DFT results

Q: What does r²SCANh give for CsYO2 (space group P63/mmc)?
A: The calculated least direct gap is 4.37 eV, the calculated band gap with spin-orbit coupling is 4.11 eV, the density is 5.74 g/cm³ and the energy above competing phases is -43 meV/atom.

Task: estimate the the bands' velocities (r²SCAN, with PBEsol's spin-orbit correction) result for BaZn$_{2}$Sn$_{2}$ (space group P4/nmm).
Answer: plasma energy in r2SCAN, with any correction for spin-orbit coupling 4.47 eV